Calculated properties

HISS run on Au5Sn (R32), Y substituting for Sn, 1 in 4 finished: DOS within ~0.4 eV of EF = 0.242 states/eV per atom
PBEsol run on tungsten rhodium boride W3RhB3 (Cmcm), V(W)× defect (15-fold site), 42 atoms/cell finished: DOS within ~0.4 eV of EF = 0.422 states/eV per atom
HSE06 run on VSiC2 (P3m1), P(Si) defect (site 2 of 3), site fraction 1/12 finished: DOS within ~0.4 eV of EF = 0.212 states/eV per atom
PBEsol run on cobalt aluminum fluoride CoAl2F9 (P-3m1) finished: DOS within ~0.4 eV of EF = 0.328 states/eV per atom, spin polarization around the Fermi energy = -99.91 %, maximum local spin moment = 3.110 μB
BLYP run on intermetallic La2Rh3Zn (R-3m), Zn(Rh)× defect, 24 atoms/cell finished: DOS within ~0.4 eV of EF = 0.473 states/eV per atom
PBEsol run on intermetallic Fe2IrZn (Cmmm) finished: DOS within ~0.4 eV of EF = 0.892 states/eV per atom, spin polarization around the Fermi energy = -21.54 %, maximum local spin moment = 2.396 μB
rSCAN run on platinum boride Pt3B (P6322) finished: DOS within ~0.4 eV of EF = 0.384 states/eV per atom
HSE06 run on intermetallic Ti3Rh2In3 (P-62m), V(In)× defect, 24 atoms/cell finished: DOS within ~0.4 eV of EF = 0.449 states/eV per atom
HSE06 run on zirconium copper phosphide Zr2Cu2P3 (P-1), O(P) defect (next to 4 Cu and 3 Zr), site fraction 1/12 finished: DOS within ~0.4 eV of EF = 0.271 states/eV per atom
r2SCAN run on intermetallic TaIrCo4 (F-43m), V(Ir)× defect, 24 atoms/cell finished: DOS within ~0.4 eV of EF = 0.943 states/eV per atom, spin polarization around the Fermi energy = -53.94 %, total magnetization of the cell = 26.2 μB, maximum local spin moment = 1.815 μB
LDA run on intermetallic Ti3Zn (Pm-3m) finished: DOS within ~0.4 eV of EF = 1.219 states/eV per atom
PBEsol run on intermetallic ScNbPd14 (P4/mmm), Li(Pd) defect (site 2 of 5), site fraction 1/28 finished: DOS within ~0.4 eV of EF = 0.950 states/eV per atom
vdW-DF-cx run on intermetallic Ru5CoAl6 (P4/mmm) finished: DOS within ~0.4 eV of EF = 0.718 states/eV per atom
PBEsol run on CaC2-type YC2, Gd(Y) defect, site fraction 1/8 finished: DOS within ~0.4 eV of EF = 0.270 states/eV per atom, spin polarization around the Fermi energy = -5.63 %, total magnetization of the cell = 6.869 μB, maximum local spin moment = 6.791 μB
HSE06 run on magnesium iridium phosphide MgIrP (Pnma), P(Mg)× defect, 24 atoms/cell finished: DOS within ~0.4 eV of EF = 0.246 states/eV per atom
mBEEF run on intermetallic MoAl5 (P6322), Sb(Mo) defect, site fraction 1/8 finished: DOS within ~0.4 eV of EF = 0.311 states/eV per atom
HSE06 run on Y4SiSb2 (I-42d), Pb substituting for Sb, 1 in 8 finished: DOS within ~0.4 eV of EF = 0.681 states/eV per atom
PBEsol run on intermetallic VZn7 (Fm-3m), Hf(V) defect, site fraction 1/4 finished: DOS within ~0.4 eV of EF = 0.488 states/eV per atom
HSE12s run on intermetallic Ag3Al5 (P1), V(Al)× defect (site 3 of 5), 32 atoms/cell (remark: doubtful) finished: DOS within ~0.4 eV of EF = 0.302 states/eV per atom
PBEsol run on yttrium cadmium germanide Y2CdGe2 (P4/mbm), Au(Cd) defect, site fraction 1/6 finished: DOS within ~0.4 eV of EF = 0.346 states/eV per atom
HSE06 run on VNbMo2O10 (P4mm), neutral C interstitial, 28-atom cell finished: DOS within ~0.4 eV of EF = 0.098 states/eV per atom, spin polarization around the Fermi energy = -30.06 %, total magnetization of the cell = 2 μB, maximum local spin moment = 0.738 μB
r2SCAN run on tantalum niobium molybdenum carbide TaNb2MoC2 (P3m1), N(C) defect (next to 6 Nb), site fraction 1/8 finished: DOS within ~0.4 eV of EF = 0.376 states/eV per atom
HSE06 run on Ta3W2 (I4/mmm) finished: DOS within ~0.4 eV of EF = 0.766 states/eV per atom
r²SCAN+rVV10 run on intermetallic LaRuSn3 (I4mm), Sb(Sn) defect (6-fold site), site fraction 1/15 finished: DOS within ~0.4 eV of EF = 0.401 states/eV per atom
r2SCAN run on manganese silicide Mn11Si5 (Pm-3m), Si(Mn)× defect (next to 3 Mn and 5 Si), 32 atoms/cell (remark: doubtful) finished: DOS within ~0.4 eV of EF = 0.500 states/eV per atom, spin polarization around the Fermi energy = 82.55 %, total magnetization of the cell = 5 μB, maximum local spin moment = 2.892 μB
rMS-RPBEl run on Sc4AsS3 (Cmmm) finished: DOS within ~0.4 eV of EF = 0.464 states/eV per atom
r2SCAN run on Pt3Cu7 (P-1), neutral Cu vacancy (site 4 of 4), 30-atom cell finished: DOS within ~0.4 eV of EF = 0.484 states/eV per atom
HSE06 run on intermetallic MoPt6Pd (P4/mmm) finished: DOS within ~0.4 eV of EF = 0.685 states/eV per atom
PBEsol+SOC run on CaMnFeSi2 (I-4m2), Ge substituting for Si, 25% Ge finished: DOS within ~0.4 eV of EF = 0.621 states/eV per atom, total magnetization of the cell = 6.872 μB, maximum local spin moment = 2.205 μB, maximum on-site orbital magnetic moment (absolute value) = 0.061 μB
r²SCAN+rVV10 run on TiCoNi2Al4 (P4/mmm), neutral Al vacancy, 32-atom cell finished: DOS within ~0.4 eV of EF = 0.535 states/eV per atom
OFR2 run on intermetallic PdSn6Bi2 (P31m), Bi(i)× defect, 27 atoms/cell finished: DOS within ~0.4 eV of EF = 0.474 states/eV per atom
optB88-vdW run on Bi2Te3-type In2Te3, Nb(In) defect, site fraction 1/14 finished: DOS within ~0.4 eV of EF = 0.322 states/eV per atom